First-principles data

| compound | space group | case | theory | remark | result |
|---|---|---|---|---|---|
| alpha-quartz SiO2 | P3221, trigonal | zirconium–vacancy defect pair (Zr_{Si}–V_{O}), charge +1, spin 1/2, about C1 symmetry, nucleus: O with 2 Si at 1.59 to 1.64 Å, 1.59 Å from the atom with the most spin | DD-PBE0 on HSE06 geometries | this charge is never the stable one | isotropic hyperfine parameter a for ¹⁷O -54.3 MHz; A_dip(¹⁷O) (A∥ = A_iso + 2A_dip) -9.37 MHz; quadrupolar coupling constant χ of oxygen-17 -5.23 MHz; site spin magnetisation (Voronoi-cell integration) 0.061 electrons |
| monoclinic HfO2 | P21/c, monoclinic | titanium incorporated on the hafnium sublattice, charge -2, spin 1, about C1 symmetry, nucleus: O with 3 Hf at 2.09 to 2.18 Å and 1 Ti at 2.29 Å, 2.29 Å from the atom with the most spin | r2SCAN on HSE06 geometries | in a test radical the isotropic part was over 25% off the all-electron value | isotropic hyperfine parameter a for ¹⁷O 0.10 MHz; A_dip(¹⁷O) (A∥ = A_iso + 2A_dip) 0.51 MHz |
| alpha-Al2O3 | R-3c, rhombohedral | chlorine–vacancy defect pair (Cl_{O}–V_{O}), charge 0, spin 1/2, about C1 symmetry, nucleus: O with 4 Al at 1.82 to 2.04 Å, 3.31 Å from the atom with the most spin | DD-PBE0 on HSE06 geometries | - | isotropic hyperfine parameter a for ¹⁷O -49.1 MHz; A_dip(¹⁷O) (A∥ = A_iso + 2A_dip) -5.19 MHz; quadrupolar coupling constant χ of oxygen-17 2.79 MHz; site spin magnetisation (Voronoi-cell integration) 0.043 electrons |